{"formula": "Nb4MoW3B4", "sg": "Cm, No. 8", "xc": "r2SCAN", "mean distance from Mo to its 9 nearest neighbours [Å]": 2.750, "mean distance from W to its 9 nearest neighbours [Å]": 2.750}